Computed values

When V2Ta2TiB6 [Cmmm] is calculated with r2SCAN, the plasma frequency is 3.84 eV, the rms Fermi velocity ⟨v_F²⟩^(1/2) is 4.81 ×10⁵ m/s, the ρλ is 17.0 ×10⁻¹⁶ Ω m², the lowest plasma frequency ω_p is 3.63 eV, the Drude plasma energy (maximum over directions) is 4.01 eV and the ρ × λ (best axis) is 14.9 ×10⁻¹⁶ Ω m².
When Sn2AuPd2 [P3m1] is calculated with r2SCAN, the plasma frequency is 5.11 eV, the rms Fermi velocity ⟨v_F²⟩^(1/2) is 7.52 ×10⁵ m/s, the ρλ is 16.2 ×10⁻¹⁶ Ω m², the lowest plasma frequency ω_p is 4.05 eV, the Drude plasma energy (maximum over directions) is 5.56 eV and the ρ × λ (best axis) is 14.1 ×10⁻¹⁶ Ω m².
When Zn5Ag5Y2 [Pmmm] is calculated with r2SCAN, the plasma frequency is 5.13 eV, the rms Fermi velocity ⟨v_F²⟩^(1/2) is 6.27 ×10⁵ m/s, the ρλ is 12.9 ×10⁻¹⁶ Ω m², the lowest plasma frequency ω_p is 4.70 eV, the Drude plasma energy (maximum over directions) is 5.89 eV and the ρ × λ (best axis) is 10.5 ×10⁻¹⁶ Ω m².
We ran r2SCAN+rVV10 on Sn3AgTe4 [I4/mmm] and found that its plasma frequency is 3.67 eV, its rms Fermi velocity ⟨v_F²⟩^(1/2) is 6.15 ×10⁵ m/s, its ρλ is 23.2 ×10⁻¹⁶ Ω m², its lowest plasma frequency ω_p is 3.57 eV, its Drude plasma energy (maximum over directions) is 3.72 eV and its ρ × λ (best axis) is 23.0 ×10⁻¹⁶ Ω m².
When Th2Ga [I4/mcm] is calculated with r2SCAN, the plasma frequency is 3.98 eV, the rms Fermi velocity ⟨v_F²⟩^(1/2) is 4.48 ×10⁵ m/s, the ρλ is 14.8 ×10⁻¹⁶ Ω m², the lowest plasma frequency ω_p is 3.75 eV, the Drude plasma energy (maximum over directions) is 4.41 eV and the ρ × λ (best axis) is 12.3 ×10⁻¹⁶ Ω m².
We ran r2SCAN on Zr6MoPd [I4/mmm] and found that its plasma frequency is 3.66 eV, its rms Fermi velocity ⟨v_F²⟩^(1/2) is 2.96 ×10⁵ m/s, its ρλ is 12.6 ×10⁻¹⁶ Ω m², its lowest plasma frequency ω_p is 2.93 eV, its Drude plasma energy (maximum over directions) is 3.97 eV and its ρ × λ (best axis) is 11.2 ×10⁻¹⁶ Ω m².
We ran r2SCAN on Pb3NiTb5 [P6_3/mcm] and found that its plasma frequency is 2.13 eV, its rms Fermi velocity ⟨v_F²⟩^(1/2) is 2.30 ×10⁵ m/s, its ρλ is 28.0 ×10⁻¹⁶ Ω m², its lowest plasma frequency ω_p is 1.66 eV, its Drude plasma energy (maximum over directions) is 2.85 eV and its ρ × λ (best axis) is 18.0 ×10⁻¹⁶ Ω m².
We ran r2SCAN on Rh5MgY2Ge2 [P4/mbm] and found that its plasma frequency is 3.42 eV, its rms Fermi velocity ⟨v_F²⟩^(1/2) is 5.29 ×10⁵ m/s, its ρλ is 23.0 ×10⁻¹⁶ Ω m², its lowest plasma frequency ω_p is 1.99 eV, its Drude plasma energy (maximum over directions) is 5.21 eV and its ρ × λ (best axis) is 10.5 ×10⁻¹⁶ Ω m².
When Zn16AgZr2 [R3m] is calculated with r2SCAN, the plasma frequency is 3.85 eV, the rms Fermi velocity ⟨v_F²⟩^(1/2) is 6.10 ×10⁵ m/s, the ρλ is 21.1 ×10⁻¹⁶ Ω m², the lowest plasma frequency ω_p is 3.84 eV, the Drude plasma energy (maximum over directions) is 3.87 eV and the ρ × λ (best axis) is 20.7 ×10⁻¹⁶ Ω m².
We ran r2SCAN on ZnReTi2 [P4/mmm] and found that its plasma frequency is 3.71 eV, its rms Fermi velocity ⟨v_F²⟩^(1/2) is 3.59 ×10⁵ m/s, its ρλ is 13.5 ×10⁻¹⁶ Ω m², its lowest plasma frequency ω_p is 3.60 eV, its Drude plasma energy (maximum over directions) is 3.77 eV and its ρ × λ (best axis) is 13.3 ×10⁻¹⁶ Ω m².
When Y6Rh5Au [Cmmm] is calculated with r2SCAN, the plasma frequency is 4.68 eV, the rms Fermi velocity ⟨v_F²⟩^(1/2) is 5.64 ×10⁵ m/s, the ρλ is 14.2 ×10⁻¹⁶ Ω m², the lowest plasma frequency ω_p is 4.26 eV, the Drude plasma energy (maximum over directions) is 4.95 eV and the ρ × λ (best axis) is 13.1 ×10⁻¹⁶ Ω m².
We ran r2SCAN on Sc3ZrRu4 [R-3m] and found that its plasma frequency is 6.17 eV, its rms Fermi velocity ⟨v_F²⟩^(1/2) is 6.58 ×10⁵ m/s, its ρλ is 9.13 ×10⁻¹⁶ Ω m², its lowest plasma frequency ω_p is 6.15 eV, its Drude plasma energy (maximum over directions) is 6.18 eV and its ρ × λ (best axis) is 9.12 ×10⁻¹⁶ Ω m².